Simulation summary

At the r2SCAN meta-GGA level, the BaCaNi (010) surface [P2₁/m] (10.4 Å film) shows an electron work function of 2.48 eV.
At the rev-vdW-DF2 level, a neutral Si-on-Ge antisite in LaIrGe₂Si [I4mm] (25-atom cell) shows a near-Fermi-level density of states (DOS, window half-width ≈ 0.4 eV) of 0.314 states/eV per atom.
According to DFT-LDA, the HfTa₂Ge₂ (100) surface [P4/mbm] (10.4 Å film) has a near-Fermi-level density of states (DOS, window half-width ≈ 0.2 eV) of 0.687 states/eV per atom.
According to vdW-DF-cx, BaFe2P2O8 [R-3] (remark: doubtful: it includes the strain energy of another functional's geometry) has an E_form of -2.27 eV per atom.